aqueous species GeF3(OH)2⁻, trigonal bipyramidal, spin multiplicity 1 / B3LYP-D4/C-PCM with no outer waters / shortest bond length from Ge to F: 1.787 Å / longest bond length from Ge to F: 1.856 Å / bond length from Ge to hydroxide: 1.793 Å